Computed values

Task: estimate the r2SCAN ΔSCF on r2SCAN+rVV10 geometries result for a surface O atom (bonded to 2 Hf; 1.0 Å below the adsorbate-free surface's top heavy atom) beside the adsorbed product of the step O-H* + O-Hf(NEtMe)3* → (O)2Hf(NEtMe)2* + HNEtMe (earlier: Hf(NEtMe)4 binds at O-H and loses NEtMe as HNEtMe) on non-crystalline HfO₂ carrying 6.7 OH per nm² of surface (coverage = 0.84/nm2) (remark: its lab check passed, but had no case like this; one small patch, and a learned potential made the glass; the product may have lower forms).
Answer: EB(O 1s) (adsorbate-free surface E_vac = 0, calibrated to one experimental line) 533.85 eV, binding energy offset of the oxygen 1s photoemission peak from the substrate's own peak -0.50 eV, initial-state contribution to the substrate-referenced oxygen 1s binding-energy shift -0.58 eV and core-hole screening contribution to the O 1s BE shift relative to the substrate signal 0.08 eV

Q: What does HSE06 ΔSCF on r2SCAN+rVV10 geometries give for a surface O atom (bonded to Si, and to Mg of the adsorbate; 0.3 Å below the adsorbate-free surface's top heavy atom) beside the adsorbed product of the step O-Mg(EtCp)* + O3 → O-Mg(EtCpO3)* (earlier: Mg(EtCp)2 binds at O-H and loses EtCp as EtCpH) on α-cristobalite SiO₂(101) with 4.9 Q³ silanols/nm² (coverage = 0.61/nm2) (remark: its lab check passed, but had no case like this; the product may have lower forms)?
A: The EB(O 1s) (adsorbate-free surface E_vac = 0, calibrated to one experimental line) is 535.71 eV and the binding energy offset of the oxygen 1s photoemission peak from the substrate's own peak is -2.24 eV.